Computed values

DFT-PBEsol run on monoclinic Cr2GaRbO8 in C2/m, no. 12, Nb dopant on a Cr site, 1 in 6 finished: net spin magnetization integrated over the cell = 1 Bohr magnetons, highest spin moment of any atom = 0.206 Bohr magnetons
DFT-r2SCAN run on CuBS2 in I-42d, Se substituting for Cu, 1 in 8 finished: net spin magnetization integrated over the cell = 1 Bohr magnetons, highest spin moment of any atom = 0.320 Bohr magnetons
DFT-PBEsol run on monoclinic Ni5Nb3Sb5 in C2, no. 5, Mn dopant on a Nb site (site 1 of 2), 1 in 6 (remark: doubtful: it relaxed to a cell whose proportions differ from the given one's by over 8%) finished: net spin magnetization integrated over the cell = 2.077 Bohr magnetons, highest spin moment of any atom = 3.039 Bohr magnetons
DFT-r2SCAN run on tetragonal ZnAg2SiTe4 in I-4, no. 82, Bi dopant on a Si site, 1 in 5 finished: net spin magnetization integrated over the cell = 1 Bohr magnetons, highest spin moment of any atom = 0.113 Bohr magnetons
DFT-PBEsol run on wolframite-type ScTaO4 in P2/c, Ni substituting for Ta, 1 in 4 finished: net spin magnetization integrated over the cell = 1 Bohr magnetons, highest spin moment of any atom = 0.266 Bohr magnetons
DFT-r2SCAN run on RbAlSbH in R3m, neutral Sb vacancy, 32-atom cell (remark: doubtful: the moment doesn't fit the electron count, so bands are partly filled on this k-mesh) finished: net spin magnetization integrated over the cell = 0.556 Bohr magnetons, highest spin moment of any atom = 0.017 Bohr magnetons
r2SCAN+rVV10 run on monoclinic In2KCsI4 in P2/m, no. 10, neutral missing Cs atom, 32-atom cell finished: net spin magnetization integrated over the cell = 1 Bohr magnetons, highest spin moment of any atom = 0.355 Bohr magnetons
DFT-PBEsol run on tetragonal FeCs3Br5 in I4/mcm, no. 140, Te dopant on a Br site (next to 1 Fe), 1 in 20 finished: net spin magnetization integrated over the cell = 17 Bohr magnetons, highest spin moment of any atom = 3.455 Bohr magnetons
BEEF-vdW run on rhombohedral Al6GaP2As5 in R3m, no. 160, neutral missing As atom (site 3 of 5), 42-atom cell (remark: doubtful: the moment doesn't fit the electron count, so bands are partly filled on this k-mesh) finished: net spin magnetization integrated over the cell = 0.875 Bohr magnetons, highest spin moment of any atom = 0.050 Bohr magnetons
DFT-HSE06 run on hexagonal CuKTe in P6_3/mmc, no. 194, Cd dopant on a Cu site, 1 in 8 (remark: doubtful) finished: net spin magnetization integrated over the cell = 0.000 Bohr magnetons, highest spin moment of any atom = 0.000 Bohr magnetons
DFT-r2SCAN run on monoclinic AlInY2N4 in Pm, no. 6, neutral missing Al atom, 32-atom cell finished: net spin magnetization integrated over the cell = 3 Bohr magnetons, highest spin moment of any atom = 0.621 Bohr magnetons
r2SCAN+rVV10 run on monoclinic SnCdAg2SSe3 in Cm, no. 8, Fe dopant on a Sn site, 1 in 4 finished: net spin magnetization integrated over the cell = 4.027 Bohr magnetons, highest spin moment of any atom = 3.550 Bohr magnetons
DFT-r2SCAN run on monoclinic MoZnO4, Na dopant on a Mo site, 1 in 4 finished: net spin magnetization integrated over the cell = 5 Bohr magnetons, highest spin moment of any atom = 0.958 Bohr magnetons
DFT-PBEsol run on triclinic Hg2Cd3Se4Te in P1, no. 1, Cu dopant on a Hg site (next to 2 Se and 2 Te), 1 in 6 (remark: doubtful) finished: net spin magnetization integrated over the cell = 0.214 Bohr magnetons, highest spin moment of any atom = 0.041 Bohr magnetons
AK13 run on orthorhombic NiMg3O4 in Cmmm, no. 65, neutral missing Mg atom (site 1 of 2), 32-atom cell finished: net spin magnetization integrated over the cell = 6 Bohr magnetons, highest spin moment of any atom = 1.445 Bohr magnetons
r2SCAN+D3(BJ) run on monoclinic Mg2SeTe in Cm, no. 8, In dopant on a Mg site (site 4 of 4), 1 in 16 finished: net spin magnetization integrated over the cell = 1 Bohr magnetons, highest spin moment of any atom = 0.253 Bohr magnetons
DSH run on Rb3CrH6 in Fm-3m, Sr substituting for Rb (12-fold site), 1 in 12 (remark: doubtful) finished: net spin magnetization integrated over the cell = 11 Bohr magnetons
DFT (LDA) run on triclinic KHSeO3 in P-1, no. 2, Cl dopant on an O site (next to 1 H and 1 Se), 1 in 12 finished: net spin magnetization integrated over the cell = 1 Bohr magnetons, highest spin moment of any atom = 0.117 Bohr magnetons
TASK run on monoclinic SnPt3SeS7 in Cm, no. 8, Au dopant on a Pt site (site 3 of 3), 16.7% Au (remark: doubtful: the moment doesn't fit the electron count, so bands are partly filled on this k-mesh) finished: net spin magnetization integrated over the cell = 0.504 Bohr magnetons, highest spin moment of any atom = 0.121 Bohr magnetons
r2SCAN+D3(BJ) run on trigonal Zn3MgS4 in P3m1, no. 156, Cl dopant on a S site (site 7 of 8), 1 in 24 (remark: doubtful) finished: net spin magnetization integrated over the cell = 0.000 Bohr magnetons, highest spin moment of any atom = 0.000 Bohr magnetons
DFT-r2SCAN run on tetragonal Al4InSb5 in I-4m2, no. 119, neutral antisite Al on the Sb sublattice (site 3 of 3), 30-atom cell (remark: doubtful: the moment doesn't fit the electron count, so bands are partly filled on this k-mesh) finished: net spin magnetization integrated over the cell = 1.524 Bohr magnetons, highest spin moment of any atom = 0.239 Bohr magnetons
r2SCANh run on Cr3Mn3O8 in C2/m, neutral Cr vacancy (site 2 of 2), 28-atom cell (remark: not the ground state) finished: net spin magnetization integrated over the cell = 40 Bohr magnetons, highest spin moment of any atom = 4.165 Bohr magnetons
r2SCAN+D3(BJ)-ATM run on triclinic Nb4VO12 in P1, no. 1, Hf dopant on a Nb site (site 2 of 4), 1 in 8 finished: net spin magnetization integrated over the cell = 1 Bohr magnetons, highest spin moment of any atom = 0.790 Bohr magnetons
DFT (LDA) run on trirutile Ta2NiO6, vanadium dopant on a Ta site, 1 in 8 finished: net spin magnetization integrated over the cell = 8 Bohr magnetons, highest spin moment of any atom = 1.519 Bohr magnetons
DFT-HSE06 run on A-site-ordered perovskite V4Cu3AgO12, neutral antisite vanadium on the Cu sublattice, 40-atom cell finished: net spin magnetization integrated over the cell = 4 Bohr magnetons, highest spin moment of any atom = 0.951 Bohr magnetons
DFT-r2SCAN run on rhombohedral Ga8PAs4Sb3 in R3m, no. 160, neutral missing Sb atom (site 2 of 3), 48-atom cell (remark: doubtful) finished: net spin magnetization integrated over the cell = 0.375 Bohr magnetons, highest spin moment of any atom = 0.047 Bohr magnetons
DFT-PBEsol run on Cd7ZnS8 in Amm2, P substituting for S (site 1 of 6), 1 in 16 (remark: doubtful) finished: net spin magnetization integrated over the cell = 0.333 Bohr magnetons, highest spin moment of any atom = 0.118 Bohr magnetons
PBEsol+SOC run on C40 CrSi2, Au dopant on a Cr site, 1 in 9 finished: net spin magnetization integrated over the cell = 0.995 Bohr magnetons, highest spin moment of any atom = 0.366 Bohr magnetons, largest absolute orbital contribution to an atom's magnetic moment = 0.003 Bohr magnetons
DFT-PBEsol run on In2Al2P3As in R3m, S substituting for As (next to 3 Al and 1 In), 1 in 6 (remark: doubtful) finished: net spin magnetization integrated over the cell = 0.343 Bohr magnetons, highest spin moment of any atom = 0.018 Bohr magnetons
r2SCAN+D3(BJ) run on tetragonal Ti3GeO8 in P-4m2, no. 115, neutral missing O atom (site 2 of 4), 48-atom cell (remark: doubtful) finished: net spin magnetization integrated over the cell = 0.425 Bohr magnetons, highest spin moment of any atom = 0.031 Bohr magnetons
WC run on tetragonal In2BP3 in I-4m2, no. 119, Zn dopant on an In site, 1 in 10 (remark: doubtful) finished: net spin magnetization integrated over the cell = 0.000 Bohr magnetons, highest spin moment of any atom = 0.000 Bohr magnetons
mBJ run on cubic LaOH in F-43m, no. 216, N dopant on an O site, 1 in 8 finished: net spin magnetization integrated over the cell = 0.999 Bohr magnetons, highest spin moment of any atom = 0.668 Bohr magnetons